the gas-phase dissociative ionization e⁻ + ZrF(NMe2)2 → Zr(NMe2)2⁺ + F + 2 e⁻ was studied in r2SCAN-D4//ωB97X-D3(BJ) (remark: not checked against measurements), where its thermodynamic threshold (T = 0 K) equals 12.38 eV.
The initial uptake of tetrakis(tert-butoxo)hafnium with no inhibitor on clean Cu(111) vs. AlN(0001) with 75% of the top-layer Al atoms capped by NH2 and the other 25% by NH3 (10 Pa precursor partial pressure) was studied in transition-state theory on rev-vdW-DF2//r2SCAN+rVV10 (no better than guessing on published processes) (remark: this method missed its lab check on sticking probabilities; first steps on ideal surfaces, not a film's selectivity; this approach missed its lab check on selectivity), where its base-10 logarithm of the uptake rate on Cu(111) relative to AlN at 150 °C equals 10.8.
gaseous PtH2⁻ (doublet, anion of: platinum dihydride) was studied in ωB97X-D3(BJ), where its central atom–ligand distance d(Pt–H) equals 1.621 Å and its θ_H-Pt-H equals 133 degrees.
A surface O atom (bonded to H and Si, and to Hf of the adsorbate; 0.3 Å below the adsorbate-free surface's top heavy atom; one of 2 alike) beside intact adsorbed Hf(OMe)4 on α-cristobalite SiO2(101) surface with 4.9 single silanol groups per nm² (coverage 0.61 × 10¹⁴ cm⁻²) was studied in r2SCAN+rVV10, where its O–H bond length equals 0.97 Å, its O–Si bond length equals 1.66 Å and its bond length between surface O and adsorbate Hf equals 2.46 Å.
One impact of a neutral 6.8 eV Xe atom on bare Pt(111) surface (45° off-normal incidence, aimed along a line 0.44 Å from one top-layer Pt atom and 1.89 Å from another, substrate temperature 0 K) was studied in r2SCAN molecular dynamics (remark: one trajectory, not a mean), where its E_kin of the remaining atoms at the final time step (379 fs) equals 1.34 eV, its ΔPE at the last time step (379 fs) equals 0.88 eV and its energy lost to the surrounding solid (modeled as damping) by the end of the simulation at 379 fs equals 1.03 eV.
Within HSE06 + one-dimensional multiphonon theory, interstitial Fe in 4H-SiC [P63mc] (net spin 2 μB at charge 0 and 1 μB at charge -1) (remark: from an extrapolated curve; such values missed their lab check badly, and real capture can be far faster) is found to have a direct MPE electron capture cross section at 300 K (initial charge 0) of 7.7e-15 cm², a direct MPE electron capture cross section at 150 K (initial charge 0) of 1.1e-14 cm², a direct MPE electron capture cross section at 450 K (initial charge 0) of 5.8e-15 cm², an electron capture coefficient Cn at 300 K by direct multiphonon capture, initial charge state 0 of 1.5e-07 cm³/s and a thermal activation energy of σn near 300 K, electron capture at q = 0 of -0.02 eV.
Within PBEsol ΔSCF on r2SCAN geometries, a V_Hf center in HfSiO4 [I41/amd] (charge -2, atom: O with 1 O at 1.49 Å, 1 Si at 1.71 Å and 1 Hf at 2.35 Å, 2.3 Å from the defect) (remark: such values missed their lab check; less sure, as charge may have moved towards the hole) is found to have an O 1s core-level shift (CLS) referenced to the ideal bulk crystal of 1.63 eV.
Within transition-state theory on r2SCAN+rVV10, MoO2Cl2 adsorbed on a full inhibitor layer of ethanol (bound by EtOH + OH* → C2H5O* + H2O; 3.4 per nm²), less one molecule per cell, on amorphous WO3 with 4.1 OH per nm² (a model of tungsten's native oxide) (1.46 nm² cell) (remark: not checked against measurements; one patch of a glass that a learned potential made; with estimated vibrations) is found to have an Arrhenius activation energy for molecular desorption (400 °C) of 0.72 eV, a log10 of the frequency factor for molecular desorption in s⁻¹ at 400 °C of 17.9, a common logarithm of k_des in s⁻¹ for the molecularly adsorbed species leaving intact at 250 °C of 10.9 and a common logarithm of k_des in s⁻¹ for the molecularly adsorbed species leaving intact at 400 °C of 12.4.
Within optB88-vdW//rev-vdW-DF2, the transfer of one chlorine atom from adsorbed Al(N(CH3)2)Cl2 to the Al/Ni-terminated NiAl(110) surface leaving adsorbed Al(N(CH3)2)Cl (remark: this method puts whole depositions too far uphill) is found to have a reaction energy at infinite separation of the adsorbed species of 0.40 eV.
Within PBE0-D3(BJ)/SMD//B3LYP-D4, the aqueous cleavage of the Ge-S bond of Ge(OH)3-SGeH3 (a cluster model of sulfur-passivated germanium) by H2O2 (keeping its O-O bond) (3 additional explicit water molecules, 1 M etchant, associative mechanism) (remark: this method missed its lab check; the change with temperature is unreliable) is found to have a log10 of the pseudo-first-order Eyring rate constant per bond in s⁻¹ at 80 °C and 1 mol/L etchant of -3.3.
Within ωB97M-V//ωB97X-D3(BJ), the gas-phase adduct of TiCl4 with SiH3N(CH3)2 preceding ligand exchange to Ti(N(CH3)2)Cl3 and SiH3Cl (singlet state) (remark: not checked against measurements) is found to have a H_rel (298 K, separated reactants as zero) of -47.0 kJ mol⁻¹.
Within transition-state theory on r2SCAN+rVV10, dichlorobis(cyclopentadienyl)hafnium adsorbed on a full inhibitor layer of acetylacetone (enol) (bound by Hacac + NH2* → C5H7O2* + NH3; 3.4 per nm²) on a-Si3N4 with 4.3 NH2/nm² and 4.3 NH/nm² (lateral cell area 1.16 nm², under 10 Pa of gas) (remark: not checked against measurements; one patch of a glass that a learned potential made; the slab has a lower form; with estimated vibrations) is found to have a log10(θ) at adsorption-desorption equilibrium for the intact molecule, 250 °C, reactions ignored of -7.6.
CF3C(O)O* → CF3* + CO2* on Ir(211) was studied in r2SCAN+rVV10//rev-vdW-DF2 (remark: the same calculation in rev-vdW-DF2 missed its lab check), where its activation energy from the adsorbed reactant equals 2.19 eV.
the gas-phase reaction GaPhCl2 → GaCl2 + Ph was studied in a collision-limit estimate on CCSD(T)//PBE0-D3(BJ) (remark: not checked against measurements), where its upper limit of log10 k∞ (k∞ in s⁻¹) at 200 °C equals -20.9, its upper limit of log10 k∞ (k∞ in s⁻¹) at 300 °C equals -13.8 and its upper limit of log10 k∞ (k∞ in s⁻¹) at 400 °C equals -8.8.
Mo-site Hf paired with a neighbouring S vacancy in free-standing ML 2H-MoS2 was studied in rev-vdW-DF2 (remark: such values missed their lab check), where its (-1/-2) defect level above the top of the valence band equals 1.63 eV, its (-1/-2) defect level below the bottom of the conduction band equals 0.10 eV and its absolute (-1/-2) transition level (vacuum level = 0) equals -4.53 eV.
Within LAK on r2SCAN geometries, an O atom (bonded to 2 In and 2 Ga; to 1 In and 2 Ga without the defect; 2.96 Å from the defect) at an O vacancy (charge 0; the missing O was bonded to 3 In; nearest metals In at 1.7 Å, In at 1.9 Å, In at 2.6 Å, Ga at 3.4 Å and Ga at 3.5 Å) in amorphous In-Ga mixed oxide with a molar In-to-Ga ratio of 1:1 (remark: such values missed their lab check; a learned potential made the glass) is found to have a nuclear quadrupole coupling constant C_Q of ¹⁷O of -2.66 MHz.
Within ωB97M-V//ωB97X-D3(BJ), the gas-phase dissociation InCl2Br⁻ → InClBr⁻ + Cl (remark: not checked against measurements) is found to have an energy of dissociation at 0 K of 2.80 eV.
Within optB86b-vdW on r2SCAN geometries, Na migration by the vacancy mechanism in HfN [Fm-3m] (on Hf's site, paired with a vacancy of Hf) (remark: the same calculation in r2SCAN missed its lab check) is found to have a diffusion activation energy at constant vacancy concentration of 4.18 eV.
Within LC-ωPBE-D3(BJ)/SMD//B3LYP-D4, the aqueous oxidation of the Si-Si bond of SiF-Si across the dimer of a nine-atom cage cut from Si(100) and capped with H (a cluster model of silicon) by HO2⁻ (1 M etchant, +3 explicit H2O, multi-step oxidation) (remark: this method missed its lab check) is found to have a relative Gibbs energy of the post-reaction complex (25 °C, separated reactants as zero) of -519.1 kJ mol⁻¹.
A Ti_Si center in sinoite (Si2N2O) (charge -1, spin 1/2, about C1 symmetry, nucleus: O with 1 Si at 1.59 Å and 1 Ti at 1.84 Å, 1.84 Å from the atom with the most spin) was studied in HSE06, where its atomic p spin population ρp (PAW sphere) equals -0.005 electrons.
Within RPBE, diffusion of the Al self-interstitial in bulk RhAl (remark: the same calculation in r2SCAN missed its lab check) is found to have a migration energy of 0.18 eV.
Within r2SCAN+rVV10, the reaction Si-N + NH3 → Si-NH2 + H-N of one molecule with one Si-N bond in a-SiBCN (8 at.% H, Si28B24N54C8H10 supercell) (at the TS geometry, for one 1.75 Å bond chosen as representative, with 4 N around the Si under attack and 3 Si around the leaving N, at 99° and 125° to the bond) (remark: the glass is a bond-switching model; the attacked bond doesn't fully break) is found to have an imaginary frequency (rest of the glass fixed) of 668 cm^-1, a leaving-group distance d(Si–N_lg) at the attacked Si of 1.87 Å, an interatomic distance from the attacked Si center to the N of the reacting molecule of 1.93 Å, a distance d(N–H) between the molecule's N and the H being transferred of 1.68 Å and a d(N_leaving–H_transferred) of 1.13 Å.
P_N at the (10-10) IDB* inversion domain boundary in InN [P63mc] (defect charge of 0) was studied in r2SCAN (remark: not checked against measurements), where its segregation energy at the site closest to the fault plane (negative = bound) equals 0.112 eV and its minimum segregation energy among sites near the fault, negative if attractive equals -0.008 eV.
An O atom (bonded to 2 Ga and 1 Zn; 3.28 Å from the defect) at an O vacancy holding one H (charge -1; as H on metal; the missing O was bonded to 2 Ga and 1 Zn; nearest metals Ga at 1.2 Å, Ga at 1.8 Å, Zn at 2.5 Å, Ga at 3.3 Å and Ga at 3.3 Å) in amorphous Ga-Zn mixed oxide with a molar Ga-to-Zn ratio of 5:1 was studied in HSE06 on r2SCAN geometries (remark: such values missed their lab check; a learned potential made the glass; metals trap two of the electrons, and in HSE06 such forms are almost never as stable as charge +1), where its nuclear quadrupole coupling constant C_Q of ¹⁷O equals 5.96 MHz.
Within r2SCAN, a Ga atom (bonded to 4 O; 3.87 Å from the defect) at an O vacancy (charge 0; the missing O was bonded to 1 In, 1 Ga and 2 Zn; nearest metals In at 1.7 Å, Zn at 1.9 Å, Zn at 2.1 Å, Ga at 2.6 Å and In at 3.3 Å) in InGaZnO4 with an amorphous structure (remark: not checked against measurements; a learned potential made the glass; with the core hole its sign may differ) is found to have an initial-state ΔBE(Ga 1s) vs. the Ga mean in the defect-free film of 0.79 eV and a defect-induced initial-state shift in the Ga 1s binding energy of the same atom of 0.06 eV.
an isolated ZrO2(111) slab of 5 cation planes built from the cubic P-43m phase (at -1.5% biaxial strain, bare, held to its symmetry) was studied in r2SCAN+rVV10 (remark: not checked against measurements), where its excess energy of the equally strained parent bulk over the zero-strain bulk monoclinic polymorph (P21/c) equals 101.2 meV per cation.
Within r2SCAN on r2SCAN+rVV10 geometries, a free-standing (001) slab of polar orthorhombic (Pca21) Hf0.5Zr0.5O2 with 6 cation layers (polar axis along c, alternating Hf/Zr layers, uptake of 1 NH3 per 26 Å² on each face, face polarity labels taken from the as-cut slab) (remark: not checked against measurements; the film left that phase as it relaxed, and what it became depends on the search; sensitive to the arrangement of H) is found to have a vacuum level of the positively polarized surface relative to the negatively polarized surface of 0.02 eV.
Within rev-vdW-DF2 on r2SCAN+rVV10 geometries, one Ta adatom on free-standing monolayer 1H-MoS2 with a 21.8° pentagon-heptagon tilt boundary containing Mo-Mo bonds (remark: the same calculation in r2SCAN+rVV10 missed its lab check) is found to have an E_ads at the most favorable site, referenced to the isolated atom, positive for binding of 7.42 eV, an energy of the transition state for crossing the sheet, with the free atom as zero of -6.36 eV, an energy at the most stable site relative to an adatom on the pristine sheet of -4.25 eV and a relative energy of the pass-through transition state (zero: adatom on pristine sheet) of -3.19 eV.
Within CCSD(T)//ωB97X-D3(BJ), the gas-phase dissociative ionization e⁻ + ZnClBr → ZnBr + Cl⁺ + 2 e⁻ (remark: not checked against measurements) is found to have a thermodynamic threshold (T = 0 K) of 17.34 eV.
Within ωB97M-V//ωB97X-D3(BJ), gaseous MoO2Cl2 (name: dichlorodioxomolybdenum) is found to have an O 2p component of the MO emptied upon vertical ionization of 96 % and a r_rms (ionized orbital, vertical ionization) of 1.6 Å.
The etch step (*Ge)SiH3 + H(g) → *Ge• + SiH4(g) (H• breaking the last Si-Ge back bond, from the Si side; once the site has reacted with 2 H2) on 2×1-reconstructed Si0.5Ge0.5(100) surface, one H per dimer atom (initial bond lengths at one Si site: Si–H 1.48, 1.48, 1.49 Å, Si–Ge 2.39 Å, cell area 1.22 nm²) was studied in rev-vdW-DF2//r2SCAN+rVV10 (remark: not checked against measurements; one random arrangement of the alloy), where its ΔE_rxn (separated reactants → separated products) equals -1.76 eV.
A C_Si center in NiSi [Pnma] was studied in PBEsol + defect scattering theory (remark: not checked against measurements), where its Tr(Δρ0)/(3c) (c → 0) equals 9.49 μΩ cm per at.%.